DFT results

r2SCAN+rVV10 gives molybdenum monoarsenide (MoAs) [I41md] a D(E) averaged from about 0.2 eV below to about 0.2 eV above EF of 0.640 states/eV per atom and a Fermi-surface average of vF of 3.694 10⁵ m/s.

PW91 gives cadmium telluride (CdTe) [I-4m2] a D(E) averaged from about 0.2 eV below to about 0.2 eV above EF of 0.349 states/eV per atom and a Fermi-surface average of vF of 10.54 10⁵ m/s.